* GeSiO4 in Pmn21, orthorhombic, (100)-oriented surface, t_film = 8.3 Å: PBE+D3 (remark: doubtful: it includes the strain energy of another functional's geometry) γ_surf 2.23 J/m^2
* strontium titanium tin oxide (Sr2TiSnO6) in I4/m, tetragonal, (100)-oriented surface, t_film = 5.6 Å: PBEsol γ_surf 0.97 J/m^2
* tantalum niobium nitride (TaNb3N4) in Imm2, orthorhombic, (100)-oriented surface, t_film = 5.9 Å: PET-MAD-S 1.6 (machine-learned potential) γ_surf 3.30 J/m^2
* indium gallium sulfide (InGaS3) in R3c, rhombohedral, (11-20)-oriented surface, t_film = 6.4 Å: PBEsol γ_surf 0.43 J/m^2
* La4Y2O9 in C2/m, (100) surface, 13.5 Å film: LDA (remark: doubtful: it includes the strain energy of another functional's geometry) γ_surf 1.60 J/m^2
* intermetallic SrGa4 in I4/mmm, tetragonal, (100)-oriented surface, t_film = 8.8 Å: PBE (remark: doubtful: it includes the strain energy of another functional's geometry) γ_surf 0.57 J/m^2
* D019 GaFe3, (0001)-oriented surface, t_film = 8.2 Å: PBEsol γ_surf 2.17 J/m^2
* rocksalt LaSe in Fm-3m, cubic, (001)-oriented surface, t_film = 18.3 Å: PET-OMAD-S (machine-learned potential) γ_surf 0.46 J/m^2
* magnesium zinc oxide (MgZnO2) in Pmn21, orthorhombic, (100)-oriented surface, t_film = 8.3 Å: CHGNet 0.3.0+D3(BJ) (machine-learned potential) γ_surf 1.33 J/m^2
* L10 PtFe, (110)-oriented surface, t_film = 5.7 Å: MACE-MPA-0 (machine-learned potential) γ_surf 2.06 J/m^2
* sodium manganese chloride (Na2MnCl4) in Pbam, orthorhombic, (010)-oriented surface, t_film = 11.7 Å: PBEsol γ_surf 0.26 J/m^2
* zirconium titanium silicide (ZrTiSi4) in Amm2, orthorhombic, (010)-oriented surface, t_film = 7.2 Å: LDA (remark: doubtful: it includes the strain energy of another functional's geometry) γ_surf 2.24 J/m^2
* lithium germanide (LiGe) in I41/amd, tetragonal, (001)-oriented surface, t_film = 22.9 Å: PBEsol γ_surf 0.50 J/m^2
* iron cobalt silicide (FeCo2Si6) in P-3m1, trigonal, (10-10)-oriented surface, t_film = 6.5 Å: PET-OMat-S (machine-learned potential) γ_surf 1.68 J/m^2
* anatase-type ZrO2, (110)-oriented surface, t_film = 5.7 Å: PBE (remark: doubtful: it includes the strain energy of another functional's geometry) γ_surf 1.32 J/m^2; vs measured: ZrO2 (amorphous): mean surface energy = 0.5 J/m² (surface in air, drop solution calorimetry)
* magnesium iron fluoride (MgFeF4) in Cmmm, orthorhombic, (010)-oriented surface, t_film = 6.8 Å: MACE-MPA-0 (machine-learned potential) γ_surf 0.53 J/m^2
* WMoN2 in P63/mmc, (11-20) surface, 7.0 Å film: PET-OMat-S (machine-learned potential) γ_surf 2.03 J/m^2
* Sc2OSeTe in R3m, (11-20) surface, 5.5 Å film: PBEsol γ_surf 0.63 J/m^2
* wurtzite InP in P63mc, hexagonal, (11-20)-oriented surface, t_film = 8.4 Å: PBEsol+D3(BJ) (remark: doubtful: it includes the strain energy of another functional's geometry) γ_surf 0.85 J/m^2; vs measured: InP (F-43m): surface energy = 0.86 J/m² ((110) face, fracture surface energy)
* molybdenum nickel silicide (MoNiSi) in F-43m, cubic, (110)-oriented surface, t_film = 4.0 Å: PBE γ_surf 1.70 J/m^2
* Al2Ga2SiO8 in C2/m, monoclinic, (001)-oriented surface, t_film = 15.0 Å: PBE γ_surf 1.49 J/m^2
* strontium scandium tin silicide (SrScSn2Si2) in Amm2, orthorhombic, (010)-oriented surface, t_film = 6.4 Å: PET-OMAD-S (machine-learned potential) γ_surf 0.73 J/m^2
* MoGeSi in I4mm, tetragonal, (110)-oriented surface, t_film = 7.0 Å: PBE γ_surf 1.87 J/m^2
* RhSn in P213, (001) surface, 10.2 Å film: MACE-MPA-0 (machine-learned potential) γ_surf 0.92 J/m^2